{"compound": "methylated amorphous SiO2 (a model of SiOCH), with 2.8 Si-CH3 and 1.4 OH per nm²", "system": "reaction O-H* + Ru(C6H6)(chd) → O-Ru(C6H6)(chd·H)* (Ru(C6H6)(chd) = (benzene)(1,3-cyclohexadiene)ruthenium) at a full inhibitor layer of acetic acid (bound by AcOH + OH* → C2H3O2* + H2O; 0.7 per nm²), 1.45 nm² cell, gas at 10 Pa", "method": "transition-state theory on ωB97M-V//r2SCAN+rVV10", "remark": "not checked against measurements; a spectator ligand has slipped on or left its metal; from a constrained structure, not a true saddle; one patch of a glass that a learned potential made; the slab may have a lower form; with estimated vibrations", "Arrhenius E_a of the reaction from the adsorbed state at 250 °C [eV]": 2.30, "common logarithm of the forward reaction rate coefficient (per second, from the adsorbed state) at 250 °C": -10.6, "log10 k_r (reverse reaction, k_r in s⁻¹) at 250 °C": 3.8, "log10 of the one-way (forward) rate per site in s⁻¹ at 250 °C, with no reverse reaction": -18.9}
{"compound": "amorphous HfO2 with 6.7 OH per nm²", "system": "reaction OH* + Si(nBu)(OH)3 → C4H11O3Si* + H2O (Si(nBu)(OH)3 = butyltrihydroxysilane), 1.19 nm² cell, gas at 10 Pa", "method": "transition-state theory on optB88-vdW//r2SCAN+rVV10", "remark": "r2SCAN+rVV10 missed its lab check on sticking probabilities; a lower path may exist; one patch of a glass that a learned potential made; with estimated vibrations", "Arrhenius E_a of the reaction from the adsorbed state at 250 °C [eV]": 0.39, "common logarithm of the forward reaction rate coefficient (per second, from the adsorbed state) at 250 °C": 9.0, "log10 k_r (reverse reaction, k_r in s⁻¹) at 250 °C": 7.6, "log10 of the reaction probability per surface collision at 250 °C": 0.0}
{"compound": "bare tungsten(110)", "system": "reaction Hf(MeCp)2Me(OMe) → C14H19HfO* + H* (by C-H scission; Hf(MeCp)2Me(OMe) = methoxo(methyl)bis(methylcyclopentadienyl)hafnium) at a full inhibitor layer of aniline (bound by aniline → C6H6N* + ½ H2; 2.0 per nm²), 1.48 nm² periodic slab, gas held at 10 Pa", "method": "transition-state theory on rev-vdW-DF2//r2SCAN+rVV10", "remark": "not checked against measurements; with estimated vibrations", "Arrhenius E_a of the reaction from the adsorbed state at 250 °C [eV]": 0.53, "common logarithm of the forward reaction rate coefficient (per second, from the adsorbed state) at 250 °C": 5.6, "log10 k_r (reverse reaction, k_r in s⁻¹) at 250 °C": 6.4, "log10 of the reaction probability per surface collision at 250 °C": -5.3}
{"compound": "bare ruthenium(0001)", "system": "reaction Hf(NMe2)4 → C8H23HfN4* + H* (by C-H scission; Hf(NMe2)4 = tetrakis(dimethylamido)hafnium) at a full inhibitor layer of aniline (bound by aniline → C6H6N* + ½ H2; 1.9 per nm²), 1.57 nm² periodic slab, gas held at 10 Pa", "method": "transition-state theory on optB88-vdW//r2SCAN+rVV10", "remark": "not checked against measurements; with estimated vibrations", "Arrhenius E_a of the reaction from the adsorbed state at 250 °C [eV]": 0.49, "common logarithm of the forward reaction rate coefficient (per second, from the adsorbed state) at 250 °C": 8.4, "log10 k_r (reverse reaction, k_r in s⁻¹) at 250 °C": 8.8, "log10 of the reaction probability per surface collision at 250 °C": -2.9}
{"compound": "bare copper(111)", "system": "reaction Ru(EtCp)2 → C14H17Ru* + H* (by C-H scission; Ru(EtCp)2 = bis(ethylcyclopentadienyl)ruthenium) at a full inhibitor layer of pivalic acid (bound by tBuCOOH → C5H9O2* + ½ H2; 3.4 per nm²), less one molecule per cell,, 1.48 nm² periodic slab, gas held at 10 Pa", "method": "transition-state theory on r2SCAN+rVV10", "remark": "not checked against measurements; the inhibitors move aside, over an unknown barrier; with estimated vibrations", "Arrhenius E_a of the reaction from the adsorbed state at 250 °C [eV]": 1.08, "log10(A / s⁻¹) for the reaction from the adsorbed state at 250 °C": 13.9, "common logarithm of the forward reaction rate coefficient (per second, from the adsorbed state) at 250 °C": 3.5, "log10 k_r (reverse reaction, k_r in s⁻¹) at 250 °C": 3.8, "log10 of the reaction probability per surface collision at 250 °C": -7.9}
{"compound": "a-Si3N4 slab terminated by NH2 (4.3 nm⁻²) and NH (4.3 nm⁻²)", "system": "reaction Ru(tmm)(CO)3 → Ru(tmm)(CO)2* + CO (Ru(tmm)(CO)3 = tricarbonyl(trimethylenemethane)ruthenium) at a full inhibitor layer of acetic acid (bound by AcOH + NH2* → C2H3O2* + NH3; 4.3 per nm²), less one molecule per cell,, 1.16 nm² periodic slab, gas held at 10 Pa", "method": "transition-state theory on HSE06-D3(BJ)//r2SCAN+rVV10", "remark": "not checked against measurements; its edge-sharing tetrahedra may be unusually reactive; one patch of a glass that a learned potential made; the slab has a lower form; with estimated vibrations", "Arrhenius E_a of the reaction from the adsorbed state at 250 °C [eV]": 1.76, "common logarithm of the forward reaction rate coefficient (per second, from the adsorbed state) at 250 °C": -3.5, "log10 k_r (reverse reaction, k_r in s⁻¹) at 250 °C": 7.2, "log10 of the reaction probability per surface collision at 250 °C": -15.8}
{"compound": "amorphous Al2O3 with 7.2 OH per nm²", "system": "reaction O-H* + SiMe2(nOct)(NMe2) → O-SiMe2(nOct)* + HNMe2 (SiMe2(nOct)(NMe2) = (dimethylamino)dimethyl(octyl)silane), 2.22 nm² cell, gas at 10 Pa", "method": "transition-state theory on r2SCAN+rVV10", "remark": "this method missed its lab check on sticking probabilities; a lower path may exist; crowded by its periodic images; one patch of a glass that a learned potential made; the slab has a lower form", "Arrhenius E_a of the reaction from the adsorbed state at 250 °C [eV]": 1.18, "log10(A / s⁻¹) for the reaction from the adsorbed state at 250 °C": 13.1, "common logarithm of the forward reaction rate coefficient (per second, from the adsorbed state) at 250 °C": 1.7}
{"compound": "bare molybdenum(110)", "system": "reaction [C4H9S]* + TaCl5 → Cl* + [C4H9S]TaCl4* at a full inhibitor layer of butanethiol (bound by BuSH → C4H9S* + ½ H2; 5.9 per nm²), less one molecule per cell,, 1.54 nm² periodic slab, gas held at 10 Pa", "method": "transition-state theory on rev-vdW-DF2//r2SCAN+rVV10", "remark": "not checked against measurements; from a constrained structure, not a true saddle; its electronic state is in doubt; the adsorbed precursor is ionized, so this holds only at about one per cell; the top may be a constrained point on the way into the layer; with estimated vibrations", "Arrhenius E_a of the reaction from the adsorbed state at 400 °C [eV]": 1.43, "common logarithm of the forward reaction rate coefficient (per second, from the adsorbed state) at 400 °C": 1.9}
{"compound": "TiN(111), with a full layer of O in the places of the next N, and H on one O in three", "system": "reaction O-H* + MoO2Cl2 → O-MoO2Cl* + HCl at a full inhibitor layer of trimethoxy(propyl)silane (bound by Si(nPr)(OMe)3 + H* → SiC5H13O2* + CH4O; 1.8 per nm²), 1.62 nm² cell, gas at 10 Pa", "method": "transition-state theory on optB88-vdW//r2SCAN+rVV10", "remark": "not checked against measurements; from a constrained structure, not a true saddle; other bonds change too; the adsorbed precursor is ionized, so this holds only at about one per cell; the products lie above the transition state; with estimated vibrations", "Arrhenius E_a of the reaction from the adsorbed state at 400 °C [eV]": 0.54, "common logarithm of the forward reaction rate coefficient (per second, from the adsorbed state) at 400 °C": 7.9}